compound	space group	theory	remark	result
Fd-3m C(111) on P42/m PdS(110)	-	r2SCAN+rVV10 with HSE06 band edges	-	conduction offset (film less substrate) 3.59 eV
film of bcc Li(110) on monoclinic ScAl₃N₄(010) [wurtzite (11-20)]	-	r2SCAN+rVV10	this method failed a lab check: work of separation	work of separation 1.42 J/m²
hexagonal ZrB₂(101̄1)/tetragonal GeO₂(110) interface	-	r2SCAN+rVV10 with HSE06 band edges	this method failed a lab check: a barrier's change between two metals on one substrate	electron barrier 0.719 eV; hole barrier 3.03 eV
F-43m LuNiSb(110) on P42/mnm ZnF2(110)	-	r2SCAN+rVV10	-	work of separation 1.23 J/m²; shortest distance across 2.13 Å; interface dipole -1.33 eV
bilayer SnPHO₃	-	r2SCAN+rVV10	-	work of separation 0.333 J/m²; shear stiffness 45.6 GPa/nm; gap between the layers' outermost nuclei 1.47 Å
film of tetragonal Nb₄O₅(100) on tetragonal BaTiO₃(110)	-	r2SCAN+rVV10	-	shortest distance across 1.91 Å; interface dipole 0.304 eV
Fm-3m NaCl(100) on I4/mmm K2HgO2(001)	-	r2SCAN+rVV10	-	work of separation 0.358 J/m²; shortest distance across 2.98 Å; interface dipole 2.08 eV
InP/In₀.₃₁₂₅Al₀.₅Ga₀.₁₈₇₅As heterostructure grown on In₀.₅₆₂₅Al₀.₄₃₇₅As(001)	-	HSE06 with spin–orbit coupling	-	electron barrier from the first layer into the second 0.260 eV; hole barrier from the first layer into the second -0.254 eV; computed first layer's gap 1.35 eV; computed second layer's gap 1.36 eV
LiCu3	I4/mmm	DFT (r2SCAN)	-	bulk modulus 108 GPa
film of TaN(101̄0) [P6̄m2] on orthorhombic GeAsSe(001), lattice match 2	-	r2SCAN+rVV10	-	shortest distance across 3.20 Å; interface dipole 0.0808 eV
film of hexagonal Si₃N₄(112̄0) on tetragonal GeO₂(100)	-	r2SCAN+rVV10	-	work of separation 1.86 J/m²; shortest distance across 1.61 Å; interface dipole 0.729 eV
1L-WS₂/NbN(100)	-	r2SCAN+rVV10 with HSE06 band edges	this method failed a lab check: a barrier's change between two contacts, against spectra	electron barrier 0.251 eV; hole barrier 1.82 eV
In0.0625Ga0.9375As/Al0.875Ga0.125As0.75Sb0.25 on GaAs(001)	-	HSE06 with spin–orbit coupling	-	electron barrier from the first layer into the second 0.160 eV; hole barrier from the first layer into the second 0.0613 eV; computed first layer's gap 1.19 eV; computed second layer's gap 1.41 eV
PbFCl-type LaSF(101)/trigonal La₂O₂S(011̄1) interface, lattice match 2	-	r2SCAN+rVV10 with HSE06 band edges	-	valence offset (film less substrate) 0.0295 eV; conduction offset (film less substrate) -1.70 eV
interface between Au(111) and N-terminated ε-Fe2N-type Ta₂N(0001)	-	r2SCAN+rVV10	-	work of separation 1.28 J/m²; work of adhesion (at most twice the metal's surface energy) 1.28 J/m²; contact angle 87.5 degrees; spacing 1.92 Å
fcc Au(110)/orthorhombic Rh₂S₃(100) interface, lattice match 2	-	r2SCAN+rVV10 with HSE06 band edges	this method failed a lab check: a barrier's change between two metals on one substrate	electron barrier 0.526 eV; hole barrier 0.618 eV